{"formula": "W2MoReS8 (tungsten molybdenum rhenium sulfide)", "sg": "Imm2, No. 44", "case": "neutral antisite Re on the W sublattice, 24 atoms per supercell", "xc": "r²SCAN+rVV10", "remark": "doubtful: the cells may differ in a second way, such as a distortion that only some of them made, so their differences needn't come from the stated change", "density of states within about 0.4 eV of the Fermi energy [states/eV per atom]": 0.365}
{"formula": "LaZrPd2Sb2 (lanthanum zirconium palladium antimonide)", "sg": "P-3m1, No. 164", "case": "(11-20) slab, t_film = 9.1 Å", "xc": "PET-OMat-S (machine-learned potential)", "specific surface energy [J m-2]": 0.96}
{"formula": "AuGaS2", "sg": "Cc", "case": "(010) surface, 8.4 Å film", "xc": "PET-MAD-S 1.6+D3(BJ) (machine-learned potential)", "specific surface energy [J m-2]": 0.50}
{"formula": "Ni5GeSi", "sg": "P4/mmm, No. 123", "case": "Ge-site Bi, 1-in-4 replacement", "xc": "DFT-r2SCAN", "substitution energy E_sub [eV]": 1.90}
{"formula": "TiNbMoAl5", "sg": "P4/mmm", "case": "neutral Al-on-Mo antisite, 32-atom cell, from the pure elements", "xc": "DFT-HSE06", "remark": "doubtful: it includes the strain energy of another functional's geometry", "ΔE_f [eV]": -0.88}
{"formula": "Ge3Si", "sg": "Pmc21, No. 26", "case": "Ge-site As (site 3 of 3), 1-in-24 replacement", "xc": "vdW-DF-cx", "remark": "doubtful: it includes the strain energy of another functional's geometry", "substitution energy E_sub [eV]": 0.51}
{"formula": "La3Pt3Ge (lanthanum platinum germanide)", "sg": "P-1, No. 2", "case": "(010) slab, t_film = 10.9 Å", "xc": "EV93", "density of states within about 0.2 eV of the Fermi energy [states/eV per atom]": 0.800}
{"formula": "TiIn3", "sg": "I4/mmm", "case": "neutral C interstitial, 36-atom cell, Ti-rich", "xc": "SevenNet-l3i5 (machine-learned potential)", "ΔE_f [eV]": 0.99}
{"formula": "Zr4AuSnC2 (zirconium gold tin carbide)", "sg": "P-6m2, No. 187", "case": "neutral C monovacancy, 32-atom cell, chemical potentials of the pure elements", "xc": "DFT-PBEsol", "ΔE_f [eV]": 2.70}
{"formula": "Na2AgPO4 (100) surface", "sg": "I-42m, No. 121", "case": "t_film = 12.1 Å", "xc": "HLE17", "electron affinity [eV]": 4.40}
{"formula": "HfTa3C4 (hafnium tantalum carbide)", "sg": "Cmmm, No. 65", "case": "neutral Hf monovacancy, 32 atoms per supercell", "xc": "DFT-r2SCAN", "mean radial shift ⟨Δr⟩ of the defect's first neighbours (negative if inward) [Å]": 0.028, "largest host-atom relaxation distance [Å]": 0.110}
{"formula": "MgCdZn2Te4 (magnesium cadmium zinc telluride)", "sg": "P3m1, No. 156", "case": "Te-site Bi (next to 4 Zn), 1-in-16 replacement", "xc": "DFT (LDA)", "remark": "doubtful: it includes the strain energy of another functional's geometry", "substitution energy E_sub [eV]": 1.80}
{"formula": "Ru2B3 (ruthenium boride)", "sg": "P63/mmc, No. 194", "case": "Ru-site Y, doped with 6.25% yttrium", "xc": "vdW-DF2", "density of states within about 0.4 eV of the Fermi energy [states/eV per atom]": 0.285}
{"formula": "GeSi5 (001) surface", "sg": "P21/m, No. 11", "case": "9.5 Å film with H-terminated surfaces", "xc": "BEEF-vdW", "ionization energy [eV]": 5.12}
{"formula": "Ba6Ni5O15 (barium nickel oxide)", "sg": "R32, No. 155", "case": "Ni-site Au (site 2 of 3), 1-in-5 replacement", "xc": "DFT-PBEsol", "cell spin magnetic moment [μ_B]": 3, "largest single-site spin moment (m_max) [μ_B]": 1.458}
{"formula": "Rb2Sb2SSe3", "sg": "P1, No. 1", "case": "Se-site As (site 1 of 3), 1-in-12 replacement", "xc": "MS-B86bl", "remark": "doubtful: it includes the strain energy of another functional's geometry", "substitution energy E_sub [eV]": 1.69}
{"formula": "Pt12InSn3", "sg": "P4/mmm", "case": "Al substituting for Pt (site 1 of 5), 1 in 24", "xc": "r²SCAN+rVV10", "substitution energy E_sub [eV]": -0.72}
{"formula": "intermetallic LaNi4Au", "sg": "P-6m2, No. 187", "case": "neutral Ni monovacancy (6-fold site), 36 atoms per supercell", "xc": "DFT-PBEsol", "density of states within about 0.4 eV of the Fermi energy [states/eV per atom]": 1.033, "spin polarisation in the vicinity of the Fermi level [%]": -20.90, "cell spin magnetic moment [μ_B]": 4.498, "largest single-site spin moment (m_max) [μ_B]": 0.236}
{"formula": "intermetallic CaHfIr", "sg": "P4/nmm, No. 129", "xc": "DFT-PBEsol", "remark": "without LO-TO splitting", "highest Γ-point phonon frequency [cm-1]": 189}
{"formula": "Ti3CN2", "sg": "Cmcm", "xc": "DFT-PBEsol", "remark": "without LO-TO splitting", "highest Γ-point phonon frequency [cm-1]": 638}
{"formula": "Mg2Cd4SSe5", "sg": "Pm, No. 6", "case": "Se-site Sb (site 1 of 5), 1-in-10 replacement", "xc": "mBEEF", "cell spin magnetic moment [μ_B]": 0.998, "largest single-site spin moment (m_max) [μ_B]": 0.263}
{"formula": "BaCrO4", "sg": "Pnma", "case": "(100) surface, 4.5 Å film", "xc": "DFT-HSE06", "ionization energy [eV]": 7.74}
{"formula": "intermetallic ScPdCu", "sg": "Cmcm, No. 63", "xc": "r²SCAN+D3(BJ)-ATM", "V/N [Å^3/atom]": 16.1}
{"formula": "intermetallic V5Cr3", "case": "(110)-oriented film, roughly 8 Å in thickness, outermost Cr sites occupied by Fe", "xc": "DFT (LDA)", "vacuum work function [eV]": 4.34}